{"compound": "2H-AgAlO2", "system": "+1.5% biaxial strain in the (11-20) plane, other dimensions held", "method": "PBEsol", "static permittivity": 10.9}
{"compound": "monoclinic SiO2", "space_group": "P21/c, #14", "system": "-2.4% biaxial strain in the (001) plane", "method": "r2SCAN+D3(BJ)-ATM", "static permittivity": 4.2, "expt.": "unstrained SiO2 (amorphous, quartz glass): static permittivity 3.8"}
{"compound": "triclinic Li2CaMgBr4Cl2", "space_group": "P1, #1", "system": "+2% uniaxial strain along [010]", "method": "r²SCAN", "static permittivity": 8.8}
{"compound": "rhombohedral CsBrF2", "space_group": "R-3m, #166", "system": "+1.5% biaxial strain in the (0001) plane", "method": "PBEsol", "static permittivity": 8.5}
{"compound": "orthorhombic Al2NP", "space_group": "Pmc21, #26", "method": "PBEsol", "remark": "doubtful", "static permittivity": 12.3}
{"compound": "baddeleyite-type HfO2", "system": "+3.38% shear strain between [001] and [010]", "method": "PBEsol", "static permittivity": 18.2, "expt.": "unstrained HfO2 (monoclinic, P21/c): static permittivity 17"}
{"compound": "rhombohedral scandium yttrium gallium nitride (Sc2YGaN4)", "space_group": "R3m, #160", "method": "r²SCAN", "static permittivity": 49.9}
{"compound": "monoclinic magnesium lanthanum titanium oxide (MgLa2TiO6)", "space_group": "C2/m, #12", "method": "r²SCAN", "static permittivity": 35.2, "expt.": "La(Mg0.5Ti0.5)O3 (alloy, P21/c): static permittivity 29 (ceramic, at microwave frequency)"}
{"compound": "chalcopyrite AgAlTe2", "system": "+1.6% uniaxial strain along [110], other dimensions held", "method": "r²SCAN", "static permittivity": 9.6}
{"compound": "rhombohedral magnesium scandium hafnium oxide (MgSc2HfO6)", "space_group": "R-3, #148", "method": "PBEsol", "static permittivity": 16.4}
{"compound": "rhombohedral Cu3VS3Se", "space_group": "R3m, #160", "system": "+1.5% uniaxial strain along [11-20], other dimensions held", "method": "PBEsol", "static permittivity": 8.2}
{"compound": "tetragonal ordered Hg0.5Cd0.5C2N2S2", "space_group": "I-4, #82", "system": "+1.5% uniaxial strain along [100]", "method": "PBEsol", "static permittivity": 5.9}